First-principles data

## TlCu3Co4O12 [Im-3]
r2SCAN+U results
nearest-neighbour bond length d(Cu–O): 1.85 Å
nearest-neighbour bond length d(Co–O): 1.90 Å
nearest-neighbour bond length d(Tl–O): 2.51 Å

## Sr2Au6Si [No. 225]
DFT-r2SCAN results
nearest-neighbour bond length d(Au–Si): 2.51 Å
nearest-neighbour bond length d(Sr–Au): 3.26 Å

## KTcP [No. 129]
r2SCAN+rVV10 results
nearest-neighbour bond length d(Tc–P): 2.38 Å
nearest-neighbour bond length d(K–P): 3.26 Å

## Na4Ce3PuS8 [No. 166]
DFT-r2SCAN results
nearest-neighbour bond length d(Pu–S): 2.83 Å
nearest-neighbour bond length d(Ce–S): 2.86 Å
nearest-neighbour bond length d(Na–S): 2.96 Å

## CsInNpCl6 [No. 149]
r2SCAN+rVV10 results
nearest-neighbour bond length d(Np–Cl): 2.61 Å
nearest-neighbour bond length d(In–Cl): 3.11 Å
nearest-neighbour bond length d(Cs–Cl): 3.43 Å

## Sc2TiRh5B2 [No. 127]
DFT-r2SCAN results
nearest-neighbour bond length d(Rh–B): 2.20 Å
nearest-neighbour bond length d(Ti–Rh): 2.63 Å
nearest-neighbour bond length d(Sc–B): 2.66 Å

## CsRb2InSb2 [No. 72]
r2SCAN+rVV10 results
nearest-neighbour bond length d(In–Sb): 2.92 Å
nearest-neighbour bond length d(Rb–Sb): 3.61 Å
shortest Cs–Cs bond length: 3.79 Å

## Mg3Pt2Al [Fd-3m]
DFT-r2SCAN results
nearest-neighbour bond length d(Pt–Al): 2.61 Å
nearest-neighbour bond length d(Mg–Pt): 2.70 Å